First-principles data

LDA run on ordered Hf0.5Zr0.25Ti0.25Se2 (No. 3), 2D sheet, thickness of 2 layers finished: ionization energy = 5.74 eV
HSE12s+SOC run on AsCa2MgSb (100) (No. 36), 4.4 Å thin film finished: electron affinity χ = 2.81 eV
HSE06 run on Al10MoNi (No. 148) finished: N(E) within ~0.4 eV of E_F = 0.387 states/eV per atom
rVV10 run on As2ClCu2F9 (No. 1), middle impurity pair (remark: not the ground state) finished: net spin magnetic moment per cell = 4 Bohr magnetons, largest local magnetic moment (spin contribution) = 0.724 Bohr magnetons